Computed values

[PBEsol+D3(BJ)] rhombohedral ZnSiN2 (zinc silicon nitride) (R-3m, No. 166), +2.4% axial strain in the [0001] direction: CBM effective mass = 0.44 mₑ
[v2-sregTM] orthorhombic Be3CdTe4 (Pmm2, No. 25) (remark: doubtful): CBM effective mass = 0.47 mₑ
[OFR2] trigonal Ca2H6Mg (P-3m1, No. 164): CBM effective mass = 0.50 mₑ
[HISS] rhombohedral ordered In0.4Ga0.2Al0.4As (R3m, No. 160): CBM effective mass = 0.10 mₑ
[PBEsol] orthorhombic ordered Cs0.5Rb1.5Te0.25Se0.75 (Fmm2, No. 42): CBM effective mass = 0.31 mₑ
[PBEsol] orthorhombic ordered Ba0.5Sr0.5O2 (Pmmn, No. 59), m/n superlattice, m = 2, n = 2: CBM effective mass = 0.71 mₑ
[LAK] HfZrRh2Sb2 (R3m): CBM effective mass = 1.61 mₑ
[r2SCAN] AgPO3 (C2/m): CBM effective mass = 0.45 mₑ
[r2SCAN] rhombohedral Cl6InLi2Na (R3, No. 146): CBM effective mass = 0.83 mₑ
[PBEsol] orthorhombic AgBaLaS3 (Cmcm, No. 63): CBM effective mass = 0.87 mₑ
[rev-vdW-DF2] trigonal Cl6CsLiSn (P312, No. 149): CBM effective mass = 1.07 mₑ
[WC] GaTaO4 (Cmmm): CBM effective mass = 0.59 mₑ